DFT results

compound, symmetry, case, experimental value, method, remark, formation energy per atom [eV/atom]
MgCdZn3S5, R3m, -, -, DFT (LDA), -, -0.95
SbVN₂Cl₂, "R3m, #160", "two-dimensional structure, 1 layer", -, MACE-MPA-0 (machine-learned potential), doubtful: it includes the strain energy of another functional's geometry, -0.41
Cr₂Ti₃N₅, "C2/m, #12", -, -, TPSS, doubtful: it includes the strain energy of another functional's geometry, -1.28
HCdOCl, "P6₃mc, #186", -, formation enthalpy -119 kcal/mol (298 K), DFT-r2SCAN, -, -1.29
Hg3AsSe3SI, P63mc, -, -, PBE+D3(BJ), -, -0.23
BiSbSeTe₂, "C2/m, #12", -, -, DFT-PBEsol, doubtful: it includes the strain energy of another functional's geometry, -0.24
CuSnO₂, "P4mm, #99", -, -, SevenNet-0 (machine-learned potential), doubtful: it includes the strain energy of another functional's geometry, -0.89
Hf2ZrS3Se3, Cm, -, -, PET-OMAD-S+D3(BJ) (machine-learned potential), -, -1.51
Zn₂Mg₃CdO₆, "P1, #1", -, -, DFT-r2SCAN, doubtful: it includes the strain energy of another functional's geometry, -2.20
SnAu₄Sc₄Ge₃, "P4̄3m, #215", -, -, PET-OMat-S (machine-learned potential), -, -0.71
Pb₅SnC₂Ge₄, "C2, #5", -, -, PET-OMAD-S (machine-learned potential), -, 0.73
In₂Al₂Sb₃N, "Cmm2, #35", -, -, MS2, doubtful: it includes the strain energy of another functional's geometry, -0.04
ZrGe2Si3N8, C2/m, -, -, DFT (LDA), -, -1.08
Al2AsSb, R3m, -, -, DFT-PBEsol, -, -0.23
Al₄GaSb₅, "Imm2, #44", -, -, AM05, doubtful: it includes the strain energy of another functional's geometry, -0.11
ScYN₂, "P4/mmm, #123", -, -, DFT-r2SCAN, doubtful: it includes the strain energy of another functional's geometry, -2.03